Simulation summary

At the PBEsol level, NbPt3 (P63/mmc) (constrained to the NbIr3 lattice) shows a resistivity from phonons at 300 K (in the basal plane) of 43.22 μΩ cm, a resistivity from phonons at 300 K (along c) of 42.76 μΩ cm, an electron-phonon coupling constant λ of 0.381 and an electrons' mean free path at 300 K of 5.866 nm.